Task: estimate the PET-OMAD-S (machine-learned potential) result for a neutral Te vacancy (site 3 of 6) in SnGe7Te8 (Pm) (32-atom cell, from the pure elements).
Answer: ΔE_f 1.80 eV

Task: estimate the PBEsol result for the neutral Ga_Y defect (next to 4 Cu, 1 Ga and 3 Zn) in Y₄Cu₂ZnGa (R3̄m) (32-atom cell, from the pure elements).
Answer: ΔE_f 0.50 eV

Q: What does MS-PBEl give for the neutral Ba_Mg defect in BaMg₂InGa (I4mm) (25-atom cell, from the pure elements) (remark: doubtful: it includes the strain energy of another functional's geometry)?
A: The ΔE_f is 1.25 eV.

Q: What does r2SCAN give for the neutral Hᵢ defect in Ta₂W₄Mo (R3̄m) (28-atom cell, from the pure elements)?
A: The ΔE_f is 0.23 eV.

Q: What does PET-MAD-S 1.6 (machine-learned potential) give for the neutral Nᵢ defect in Sc₂Pd₂Pb (P4/mbm) (30-atom cell, from the pure elements)?
A: The ΔE_f is -0.83 eV.

Q: What does PET-OMAD-S (machine-learned potential) give for the neutral V_Bi defect (5-fold site) in Sr₂Pd₄GeBi₃ (P4̄m2) (30-atom cell, from the pure elements)?
A: The ΔE_f is 1.71 eV.

Q: What does vdW-DF3-opt1 give for a neutral F interstitial in Pb2SeTe (Pmmn) (32-atom cell, from the pure elements) (remark: doubtful: it includes the strain energy of another functional's geometry)?
A: The ΔE_f is -2.22 eV.

Q: What does r2SCAN give for a neutral H vacancy in Cs2PdH2 (I4/mmm) (25-atom cell, from the pure elements)?
A: The ΔE_f is 1.48 eV.

Q: What does PET-OMat-S (machine-learned potential) give for the neutral V_Pd defect (next to 2 Mg, 8 Pd and 2 W) in MgWPd₆ (P4/mmm) (32-atom cell, from the pure elements)?
A: The ΔE_f is 2.01 eV.

Q: What does r2SCAN give for the neutral V_Ta defect in TiTaAl₂ (P4/mmm) (32-atom cell, from the pure elements)?
A: The ΔE_f is 1.48 eV.

Task: estimate the vdW-DF-C09 result for the neutral Tiᵢ defect in TiNbC (R3m) (24-atom cell, from the pure elements) (remark: doubtful: it includes the strain energy of another functional's geometry).
Answer: ΔE_f 4.22 eV

Q: What does SevenNet-0 (machine-learned potential) give for the neutral Ga_Ru defect in Mg₂RuGa₃ (R3̄m) (24-atom cell, from the pure elements)?
A: The ΔE_f is 1.83 eV.

Q: What does PET-OMat-S (machine-learned potential) give for a neutral In-on-As antisite (next to 3 Ga and 1 In) in InGa3N2As2 (Pm) (32-atom cell, from the pure elements)?
A: The ΔE_f is 1.90 eV.

Q: What does PBEsol give for the neutral Arᵢ defect in ZnSn₄ (C2/c) (30-atom cell, Sn-rich) (remark: doubtful: the cells may differ in a second way, such as a distortion that only some of them made, so their differences needn't come from the stated change)?
A: The ΔE_f is 2.01 eV.

Task: estimate the r2SCAN+D3(BJ)-ATM result for the neutral V_Ca defect in CaIn₅O₈ (F4̄3m) (56-atom cell, from the pure elements) (remark: doubtful).
Answer: ΔE_f 4.83 eV

Q: What does r2SCAN give for the neutral V_N defect (site 2 of 8) in YInAl₆N₈ (Pm) (32-atom cell, from the pure elements)?
A: The ΔE_f is 5.72 eV.

Q: What does r2SCAN give for a neutral S interstitial in CuPS (Pnma) (24-atom cell, from the pure elements)?
A: The ΔE_f is 1.74 eV.

Q: What does PBEsol give for a neutral Sb-on-As antisite (site 4 of 5) in In3Al4As5Sb2 (Cm) (42-atom cell, from the pure elements)?
A: The ΔE_f is 0.49 eV.

Task: estimate the PET-OMat-S (machine-learned potential) result for the neutral Ge_Se defect (site 3 of 3) in Sn₂Ge₃S₂Se₃ (Cm) (30-atom cell, from the pure elements).
Answer: ΔE_f 1.54 eV

Q: What does HSE06 give for a neutral Sb-on-As antisite (site 2 of 3) in Al6As5Sb (Pmm2) (72-atom cell, from the pure elements) (remark: doubtful: it includes the strain energy of another functional's geometry)?
A: The ΔE_f is 0.90 eV.

Task: estimate the MACE-MPA-0 (machine-learned potential) result for a neutral Cd vacancy (site 1 of 3) in Pb4Cd3SnSe8 (Pm) (32-atom cell, from the pure elements).
Answer: ΔE_f 1.05 eV

Task: estimate the r2SCAN result for the neutral V_N defect (next to 4 Al) in GaAl₂N₃ (P31m) (36-atom cell, from the pure elements).
Answer: ΔE_f 6.87 eV

Task: estimate the r2SCAN result for the neutral Gd_Pd defect in GdPd₂O₄ (I4₁/a) (28-atom cell, from the pure elements).
Answer: ΔE_f -6.06 eV

Task: estimate the LDA result for a neutral Y-on-Sc antisite (site 3 of 3) in YSc5N6 (P4/mmm) (48-atom cell, from the pure elements) (remark: doubtful: it includes the strain energy of another functional's geometry).
Answer: ΔE_f 0.55 eV